First-principles data

compound & symmetry & method & bulk modulus [GPa] \\
\hline
ZrWTi2Si4 & Pm & DFT-PBEsol & 174 \\
Zn2GeSiSb2As2 & C2 & DFT-PBEsol & 61 \\